Simulation summary

r2SCAN with independent particles and G0W0's gap, at 589 nm gives orthorhombic Mg6 Nb1 O8 (space group Cmmm) a birefringence Δn at 589 nm for a photon energy below the direct gap of 0.275 and a sub-direct-gap refractive index n(589 nm) of 1.90.